## CaMg₂As₂ (space group P-3m1)
DFT (r2SCAN) results
average second-order on-site IFC of Ca atoms: 63 N/m
average second-order on-site IFC of Mg atoms: 91 N/m
average second-order on-site IFC of As atoms: 113 N/m

## Cu2Al2SeS3 (space group C2), electrons
HSE06 + SOC results
thermopower at 300 K for a doping level of 1e+18 cm⁻³: -322 μV K⁻¹
thermopower at 300 K for a doping level of 1e+19 cm⁻³: -147 μV K⁻¹
thermopower at 300 K for a doping level of 1e+20 cm⁻³: -70 μV K⁻¹

## barium yttrium oxide (space group Cmcm), hole carriers
r2SCAN + SOC results
largest ratio of power factor to scattering time at 300 K: 22 ×10¹⁰ W/(m K² s)
largest ratio of power factor to scattering time at 600 K: 31 ×10¹⁰ W/(m K² s)
largest ratio of power factor to scattering time at 900 K: 31 ×10¹⁰ W/(m K² s)

## CrTiSbO₆ (space group P4₂nm)
r2SCAN+U results
remark: without LO-TO splitting
highest Γ-point phonon frequency: 798 cm⁻¹

## MnNb₂S₆ (space group C2/m), temperature: 300 K
r2SCAN+rVV10 results
lattice contribution to the thermal conductivity: 17 W/mK
lattice thermal conductivity without isotope scattering: 17 W/mK
phonon thermal conductivity for a grain size of 100 nm: 9.0 W/mK
thermal diffusivity α (lattice only): 9.1 mm²/s
isochoric volumetric heat capacity: 1.86 MJ/(m³ K)
heat-capacity-weighted anharmonic linewidth (% of frequency): 0.86

## Bi₃O₂Se₃ (space group I4/mmm), n-type carriers
r2SCAN + SOC results
remark: The undoped crystal's own electrons and holes change the coefficient by 10 μV/K or more up to 10¹⁸ per cm³ at 300 K, up to 10¹⁹ at 600 K and up to 10²⁰ at 900 K, and the second set's often at heavier doping and lower temperature too. Those values hang on the gap, and on giving electrons and holes the same relaxation time. r2SCAN usually makes a gap too narrow. HSE06 gives these bands a gap of 0.38 eV
thermopower at 900 K for a doping level of 1e+18 cm⁻³: -107 μV K⁻¹
thermopower at 900 K for a doping level of 1e+19 cm⁻³: -112 μV K⁻¹
thermopower at 900 K for a doping level of 1e+20 cm⁻³: -117 μV K⁻¹
thermopower at 900 K for a doping level of 1e+21 cm⁻³: -82 μV K⁻¹

## AgCd₂AlTe₄ (space group I-42m)
r2SCAN and r2SCAN+rVV10 results
remark: signs depend on the cell's orientation
Pockels coefficient r41: 5.14 pm/V
Pockels coefficient r63: 4.45 pm/V

## BaAlGeF (space group P4/nmm), n-type carriers
HSE06 + SOC results
thermopower at 600 K for a doping level of 1e+18 cm⁻³: 34 μV K⁻¹
thermopower at 600 K for a doping level of 1e+19 cm⁻³: 33 μV K⁻¹
thermopower at 600 K for a doping level of 1e+20 cm⁻³: 23 μV K⁻¹
thermopower at 600 K for a doping level of 1e+21 cm⁻³: -29 μV K⁻¹

## MoO3 (space group R3c), at 300 K
DFT (r2SCAN) results
phonon thermal conductivity in the a direction inside one 100 nm grain: 4.7 W/mK
b-axis lattice thermal conductivity of a single 100 nm grain: 4.7 W/mK
phonon thermal conductivity in the c direction inside one 100 nm grain: 4.5 W/mK

## AgBiCr₂O₈ (space group I-4)
r2SCAN + SOC results
remark: The undoped crystal's own electrons and holes change the coefficient by 10 μV/K or more up to 10¹⁹ per cm³ at 900 K, and the second set's often at heavier doping and lower temperature too. Those values hang on the gap, and on giving electrons and holes the same relaxation time. r2SCAN usually makes a gap too narrow. HSE06 gives these bands a gap of 2.28 eV; The holes are so heavy that they may hop rather than move in bands, which the calculation assumes
a-axis electrical conductivity per relaxation time σ/τ of the undoped material at 900 K: 0.0060 ×10¹⁸ per Ω m s
intrinsic electrical conductivity in the c direction divided by the relaxation time at 900 K: 0.0012 ×10¹⁸ per Ω m s

## sodium stannate (space group C2/c), temperature: 300 K
DFT (r2SCAN) results
Λ_median of heat-carrying phonons: 28 nm
median velocity of the phonons responsible for heat conduction: 3.4 km s⁻¹
median relaxation time τ of the heat carriers: 7.8 ps

## Cs₃TaS₄ (space group Pnma), temperature: 300 K
r2SCAN+rVV10 results
lattice contribution to the thermal conductivity: 0.27 W/mK
lattice thermal conductivity without isotope scattering: 0.27 W/mK
phonon thermal conductivity for a grain size of 100 nm: 0.25 W/mK
thermal diffusivity α (lattice only): 0.24 mm²/s
isochoric volumetric heat capacity: 1.10 MJ/(m³ K)
heat-capacity-weighted anharmonic linewidth (% of frequency): 7.6

## Zn₂SnSiN₄ (space group Pmn2₁)
r2SCAN + SOC results
intrinsic a-axis thermopower at 900 K: -344 μV K⁻¹
S_b (undoped, 900 K): -856 μV K⁻¹
Seebeck coefficient S_c of the undoped material at 900 K: -800 μV K⁻¹

## SrLaON (space group R3m)
DFT (r2SCAN) results
remark: signs depend on the cell's orientation
piezoelectric tensor component e15: -1.85 C/m2
piezoelectric tensor component e22: 1.21 C/m2
piezoelectric tensor component e31: -0.39 C/m2
piezoelectric tensor component e33: -0.46 C/m2

## ZnAl₂GeN₄ (space group I-42m)
hybrid DFT (HSE06) results
electronic dielectric constant: 4.66
refr. index: 2.16
birefringence magnitude: 0.001
below-bandgap Fresnel reflectance: 0.135
electronic part of the polarisability (α_el): 11.4 Å³ per formula unit

## Mg2Si (space group Pnma)
DFT (r2SCAN) results
rms atomic displacement of magnesium per Cartesian direction at 0 K: 0.064 angstrom
rms atomic displacement of silicon per Cartesian direction at 0 K: 0.056 angstrom

## ZrPd₃Si₃ (space group Cmcm)
DFT (r2SCAN) results
formation energy per atom: -0.73 eV/atom

## scandium dihydrogen phosphate (space group R3c)
DFT (r2SCAN) results
√⟨u_c²⟩ of O at 298 K: 0.144 angstrom
u_rms of O perpendicular to c at 298 K: 0.161 angstrom

## CuZn(SO₄)₂ (space group P2₁/c), temperature: 300 K
DFT (r2SCAN) results
3rd-order/2nd-order force ratio in percent for thermal displacements with classical statistics: 13
percentage contribution of four-phonon processes to the scattering of heat-carrying phonons: 15
percentage contribution of tunneling to thermal conductivity: 16

## MgNi₃Si₆ (space group R-3m)
DFT (r2SCAN) results
intraband plasma frequency Ω_p: 5.3 eV
v_F,rms: 0.85 ×10⁶ m/s
total DOS at the Fermi level (both spins): 0.21 per eV per atom
Eliashberg coupling constant λ: 0.26
λ_tr: 0.26
λ_tr-weighted median phonon energy: 31 meV

## Li₄SrN₂ (space group I4₁/amd)
DFT (r2SCAN) results
Li phonon band center: 416 cm⁻¹
Sr phonon band center: 129 cm⁻¹
N phonon band center: 369 cm⁻¹

## Sr5Ge2N6 (space group C2/c), at 300 K
DFT (r2SCAN) results
3rd-order/2nd-order force ratio in percent for thermal displacements with classical statistics: 16
percentage contribution of four-phonon processes to the scattering of heat-carrying phonons: 18
percentage contribution of tunneling to thermal conductivity: 39

## LaTaN₃ (space group Cm)
DFT (r2SCAN) results
remark: signs depend on the cell's orientation
Pockels coefficient r13: 0.98 pm/V
Pockels coefficient r42: -0.20 pm/V
Pockels coefficient r23: 0.01 pm/V
Pockels coefficient r33: 0.00 pm/V

## AgCd₂GaTe₄ (space group I-42m)
HSE06 + SOC results
n_i(600 K): 1.1e+14 per cm³
n_i(900 K): 1e+16 per cm³